{"compound": "Nb3CdBi6O18", "space_group": "P1", "method": "r2SCAN", "average Bi Bader charge [e]": 2.01, "average Cd Bader charge [e]": 1.34, "average Nb Bader charge [e]": 2.82, "average O Bader charge [e]": -1.21}
{"compound": "In5SnSb3Te", "space_group": "P1", "method": "r2SCAN+rVV10", "second-order elastic constant C45 [GPa]": 0.0, "second-order elastic constant C46 [GPa]": 0.0, "second-order elastic constant C56 [GPa]": -0.1}
{"compound": "Mg17CuAl11", "space_group": "Cm", "method": "r2SCAN", "plasma energy [eV]": 4.14, "RMS Fermi velocity [×10⁵ m/s]": 6.36, "λ × ρ_0 [×10⁻¹⁶ Ω m²]": 19.6, "minimum plasma energy ħω_p [eV]": 4.08, "largest principal plasma frequency [eV]": 4.24, "product of bulk resistivity and mean free path (ρ_0λ) along the optimal axis [×10⁻¹⁶ Ω m²]": 18.9}
{"compound": "PuYRbCl6", "space_group": "P-31c", "method": "r2SCAN+rVV10", "electron density-of-states effective mass [m_0]": 7.8, "N_C (300 K) [cm^-3]": 5.4e+20, "energy of the next same-spin conduction band above the lowest conduction band [eV]": 0.00, "separation between the spin-up and spin-down conduction band minima [eV]": 0.14, "density of states effective mass of holes [m_0]": 24, "valence-band effective DOS at 300 K [cm^-3]": 2.9e+21}
{"compound": "Cu6SrSi2", "space_group": "P4/mmm", "method": "HSE06", "computed band gap E_g [eV]": 0.00}
{"compound": "As2S5", "space_group": "C2/c", "method": "r2SCAN+rVV10", "second-order elastic constant C46 [GPa]": 2.2}
{"compound": "CoHgTlCl5", "space_group": "C2/c", "method": "r2SCAN+U+rVV10", "formation energy [eV/atom]": -0.94}
{"compound": "ScCuCsS3", "space_group": "Cmcm", "method": "r2SCAN", "cesium electric field gradient (V_zz) [×10²¹ V/m²]": 9.47, "electric field gradient asymmetry η at the cesium nucleus": 0.35, "modulus of the cesium nuclear quadrupole coupling e²Qq/h [MHz]": 0.786, "maximum cesium nuclear quadrupole resonance (NQR) frequency [MHz]": 0.166, "copper electric field gradient (V_zz) [×10²¹ V/m²]": 4.32, "electric field gradient asymmetry η at the copper nucleus": 0.51}
{"compound": "Sn3In3Au4", "space_group": "Cm", "method": "r2SCAN", "Fermi-level density of states g(E_F) in the presence of SOC [per eV per atom]": 0.32}
{"compound": "Mn2CsP2", "space_group": "I4/mmm", "method": "r2SCAN", "resistivity–mean free path product along the worst axis [×10⁻¹⁶ Ω m²]": 211}
{"compound": "GaSr3Ge3", "space_group": "C2/m", "method": "r2SCAN", "orbital-resolved DOS at E_F for Sr 4d (eV⁻¹ per Sr atom)": 0.26, "orbital-resolved DOS at E_F for Ga 4s (eV⁻¹ per Ga atom)": 0.055, "orbital-resolved DOS at E_F for Ga 4p (eV⁻¹ per Ga atom)": 0.14, "orbital-resolved DOS at E_F for Ge 4s (eV⁻¹ per Ge atom)": 0.021, "orbital-resolved DOS at E_F for Ge 4p (eV⁻¹ per Ge atom)": 0.16}
{"compound": "AuLaO3", "space_group": "Pbcm", "method": "r2SCAN shifted to the HSE06 gap", "static refractive index n(0)": 2.23, "electronic dielectric constant": 4.97, "RI at 589 nm": 2.31, "static electronic birefringence": 0.300, "refractive-index anisotropy at 589 nm": 0.353, "Abbe number": 20}
{"compound": "HfRuZn4", "space_group": "F-43m", "method": "r2SCAN shifted to the HSE06 gap", "α_direct at λ = 589 nm [per μm]": 37, "ideal solar conversion efficiency of a 0.5 micron thick PV cell without phonon-assisted absorption [%]": 20.1}
{"compound": "Cu12Y4Ba8O27", "space_group": "C2/m", "method": "HSE06", "computed band gap E_g [eV]": 0.00}
{"compound": "In2RhNi", "space_group": "P4/mmm", "method": "r2SCAN", "imaginary part of the interband dielectric function at 0.5 eV": 47, "imaginary part of the interband dielectric function at 0.75 eV": 16, "imaginary part of the interband dielectric function at 1 eV": 11, "imaginary part of the interband dielectric function at 1.25 eV": 10, "imaginary part of the interband dielectric function at 1.5 eV": 12, "imaginary part of the interband dielectric function at 2 eV": 11}
{"compound": "SmMnSe2O6Cl", "space_group": "P-1", "method": "r2SCAN+U", "bulk modulus B [GPa]": 49}